Simulation summary

[ωB97M-V/SMD//B3LYP-D4 with no outer waters] aqueous conversion of [Sn(NO3)2(H2O)2] (roughly pentagonal pyramidal, singlet, ligand bound by 4 O) to [Sn(NO3)2(H2O)] (seesaw, singlet, ligand bound by 3 O), balanced by liquid water; ligand, in any protonation state: nitrate (remark: not checked against measurements): standard Gibbs energy change at 25 °C = -3.6 kJ/mol
[r²SCAN-D4/SMD//B3LYP-D4 with no outer waters] the aqueous conversion of [Y(C2HO4)(H2O)6]²⁺ (square antiprismatic, singlet, ligand bound by 2 carboxyl O, protonated at carboxyl O) to [Y(C2HO4)(H2O)7]²⁺ (dodecahedral, singlet, ligand bound by 1 carboxyl O, protonated at carboxyl O), balanced by liquid water; ligand, in any protonation state: oxalate (remark: not checked against measurements): standard Gibbs energy change at 25 °C = 18.1 kJ/mol
[r²SCAN-D4/SMD//B3LYP-D4 with no outer waters] aqueous conversion of [Ba(H3SiO4)(H2O)8]⁺ (capped square antiprismatic, singlet, ligand bound by 1 OH, protonated at O ×2 and coordinated O) to [Ba(H3SiO4)(H2O)7]⁺ (dodecahedral, singlet, ligand bound by 1 OH, protonated at O ×2 and coordinated O), balanced by liquid water; ligand, in any protonation state: silicate (remark: not checked against measurements): standard Gibbs energy change at 25 °C = 7.7 kJ/mol
[ωB97M-V/SMD//B3LYP-D4 with no outer waters] aqueous conversion of [Zr(C2H3O2)(OH)2(H2O)5]⁺ (dodecahedral, singlet, ligand bound by 1 carboxyl O) to [Zr(C2H3O2)(OH)2(H2O)3]⁺ (octahedral, singlet, ligand bound by 1 carboxyl O), balanced by liquid water; ligand, in any protonation state: acetate (remark: not checked against measurements): standard Gibbs energy change at 25 °C = -21.1 kJ/mol
[ωB97M-V/SMD//B3LYP-D4 with no outer waters] the aqueous conversion of [Zr(P2O7)(H2O)6] (square antiprismatic, singlet, ligand bound by 2 phosphoryl O) to [Zr(HP2O7)(OH)(H2O)3] (pentagonal bipyramidal, singlet, ligand bound by 3 phosphoryl O, protonated at phosphoryl O), balanced by liquid water; ligand, in any protonation state: pyrophosphate (remark: not checked against measurements): standard Gibbs energy change at 25 °C = -20.0 kJ/mol
[LC-ωPBE-D3(BJ)/SMD//B3LYP-D4 with no outer waters] aqueous conversion of [Pd(C2H3O2)2(H2O)2] (square planar, singlet, ligand bound by 2 carboxyl O) to [Pd(C2H3O2)2(H2O)] (square planar, singlet, ligand bound by 3 carboxyl O), balanced by liquid water; ligand, in any protonation state: acetate (remark: not checked against measurements): standard Gibbs energy change at 25 °C = 14.8 kJ/mol
[r²SCAN-D4/SMD//B3LYP-D4 with no outer waters] aqueous conversion of [Zn(C2H2N3)(C2H3N3)(H2O)4]⁺ (octahedral, singlet, ligand bound by 2 ring N, protonated at ring N) to [Zn(C2H3N3)2(OH)(H2O)]⁺ (tetrahedral, singlet, ligand bound by 2 ring N, protonated at ring N ×2), balanced by liquid water; ligand, in any protonation state: 1,2,4-triazole (remark: not checked against measurements): standard Gibbs energy change at 25 °C = 3.5 kJ/mol
[LC-ωPBE-D3(BJ)/SMD//B3LYP-D4 with no outer waters] aqueous conversion of [Ce(C2H3O2)2(H2O)6]²⁺ (bicapped square antiprismatic, singlet, ligand bound by 4 carboxyl O) to [Ce(C2H3O2)2(H2O)7]²⁺ (capped square antiprismatic, singlet, ligand bound by 2 carboxyl O), balanced by liquid water; ligand, in any protonation state: acetate (remark: not checked against measurements): standard Gibbs energy change at 25 °C = 19.3 kJ/mol
[r²SCAN-D4/SMD//B3LYP-D4 with no outer waters] aqueous conversion of [Sn(C2H3N3)2(H2O)3]²⁺ (roughly square pyramidal, singlet, ligand bound by 2 ring N, protonated at ring N ×2) to [Sn(C2H3N3)2(H2O)2]²⁺ (seesaw, singlet, ligand bound by 2 ring N, protonated at ring N ×2), balanced by liquid water; ligand, in any protonation state: 1,2,4-triazole (remark: not checked against measurements): standard Gibbs energy change at 25 °C = -6.9 kJ/mol
[ωB97M-V/SMD//B3LYP-D4 with 12 explicit outer waters and a learned potential's vibrations] the aqueous conversion of [SiO(C6H5O)(OH)2]⁻ (tetrahedral, singlet, ligand bound by 1 phenolic O) to [Si(C6H5O)(OH)4]⁻ (trigonal bipyramidal, singlet, ligand bound by 1 phenolic O), balanced by liquid water; ligand, in any protonation state: phenolate (remark: not checked against measurements; unsure by about 10 kJ/mol): standard Gibbs energy change at 25 °C = 22.0 kJ/mol
[PBE0-D3(BJ)/SMD//B3LYP-D4 with no outer waters] aqueous conversion of [Hf(C5H9NO2)(OH)4(H2O)] (octahedral, singlet, ligand bound by 1 carboxyl O, protonated at amine N) to [Hf(C5H8NO2)(OH)3(H2O)] (octahedral, singlet, ligand bound by 1 amine N and 1 carboxyl O), balanced by liquid water; ligand, in any protonation state: L-prolinate (remark: not checked against measurements): standard Gibbs energy change at 25 °C = -12.5 kJ/mol
[ωB97M-V/SMD//B3LYP-D4 with no outer waters] aqueous conversion of [In(C4H4O6)(OH)(H2O)4] (octahedral, singlet, ligand bound by 1 carboxyl O, protonated at alcohol O ×2) to [In(C4H4O6)(OH)(H2O)3] (octahedral, singlet, ligand bound by 1 alcohol OH and 1 carboxyl O, protonated at alcohol O and coordinated alcohol O), balanced by liquid water; ligand, in any protonation state: L-tartrate (remark: not checked against measurements): standard Gibbs energy change at 25 °C = 7.3 kJ/mol